We ran r²SCAN on polar orthorhombic (Pca21) ZrO2 with Gd on 6.25% of the cation sites and Ta on 6.25% of the cation sites (stress-free, one quasi-random Zr28Gd2Ta2O64 cell, uniform polarization reversal with oxygen crossing the cation planes, through Pbcm) (remark: the same calculation in r2SCAN+rVV10 missed its lab check; real films switch at far lower fields) and found that its intrinsic E_c from the steepest slope of the path (forward) is 14.5 MV/cm and its intrinsic switching field from the maximum slope of the energy path, backward is 14.6 MV/cm.
We ran r²SCAN+rVV10 on polar orthorhombic ZrO2 containing Si on 6.25% of cation sites and uncompensated V_O on 3.12% of O sites (stress-free, one Zr30Si2O62 SQS, homogeneous ferroelectric reversal, oxygen shifting across the cation planes via the Pbcm phase) (remark: this method missed its lab check; real films switch at far lower fields) and found that its intrinsic E_c from the steepest slope of the path (forward) is 17.9 MV/cm and its intrinsic switching field from the maximum slope of the energy path, backward is 17.0 MV/cm.
We ran r²SCAN+rVV10 on cation-codoped polar orthorhombic ZrO2 containing Sc (12.5% of cation sites) and Nb (12.5% of cation sites) (zero stress, one Zr24Sc4Nb4O64 SQS supercell, coherent switching path through the t-phase) (remark: this method missed its lab check; real films switch at far lower fields) and found that its intrinsic E_c from the steepest slope of the path (forward) is 9.1 MV/cm and its intrinsic switching field from the maximum slope of the energy path, backward is 10.0 MV/cm.
When polar orthorhombic (Pca21) ZrO2 with Ca on 3.12% of the cation sites and compensating vacancies on 1.56% of the O sites ((111) film at -3% biaxial strain, one quasi-random Zr31CaO63 cell, uniform polarization reversal with oxygen crossing the cation planes, through Pbcm) is calculated with LDA (remark: the same calculation in r2SCAN+rVV10 missed its lab check; real films switch at far lower fields), the intrinsic E_c from the steepest slope of the path (forward) is 12.7 MV/cm and the intrinsic switching field from the maximum slope of the energy path, backward is 15.5 MV/cm.
When wurtzite GaN doped with 25% Sc on the cation sites (-3% biaxially strained (0001) film, disorder represented by a single Ga36Sc12N48 SQS, concerted polarization flip through the flat-layered hexagonal structure) is calculated with r²SCAN (remark: the same calculation in r2SCAN+rVV10 missed its lab check; real films switch at far lower fields), the intrinsic E_c from the steepest slope of the path (forward) is 45.5 MV/cm and the intrinsic switching field from the maximum slope of the energy path, backward is 46.9 MV/cm.
We ran r²SCAN+rVV10 on polar orthorhombic (Pca21) ZrO2 with Y on 12.5% of the cation sites and Ta on 12.5% of the cation sites (stress-free, one quasi-random Zr24Y4Ta4O64 cell, uniform polarization reversal through the tetragonal structure) (remark: this method missed its lab check; real films switch at far lower fields) and found that its intrinsic E_c from the steepest slope of the path (forward) is 8.0 MV/cm and its intrinsic switching field from the maximum slope of the energy path, backward is 9.0 MV/cm.
When Hf-substituted wurtzite Al0.75Sc0.25N (cation-site fraction 12.5%) with compensating cation vacancies (cation-site fraction 4.17%) (zero stress, one Al28Sc12Hf6N48 SQS supercell, coherent switching path through the planar layered-hexagonal structure) is calculated with r²SCAN+rVV10 (remark: this method missed its lab check; real films switch at far lower fields), the intrinsic E_c from the steepest slope of the path (forward) is 9.1 MV/cm and the intrinsic switching field from the maximum slope of the energy path, backward is 8.1 MV/cm.
We ran PBEsol on polar orthorhombic (Pca21) ZrO2 with Si on 6.25% of the cation sites ((001) film at -3% biaxial strain, one quasi-random Zr30Si2O64 cell, uniform polarization reversal with oxygen crossing the cation planes, through Pbcm) (remark: the same calculation in r2SCAN+rVV10 missed its lab check; real films switch at far lower fields) and found that its intrinsic E_c from the steepest slope of the path (forward) is 22.3 MV/cm and its intrinsic switching field from the maximum slope of the energy path, backward is 22.1 MV/cm.